Simulation summary

formula, system, method, remark, mean ICOHP of the intact back bonds to W before the modification (surface W bonded to 1 Br of the added atoms) [eV], mean ICOHP of the intact back bonds to W after the modification (surface W bonded to 1 Br of the added atoms) [eV]
"Br-covered W(110) at a coverage of 1.2 Br atoms/nm², starting from the clean surface", lateral cell area of 0.85 nm², r2SCAN+rVV10, from a provisional projection, -2.60, -2.45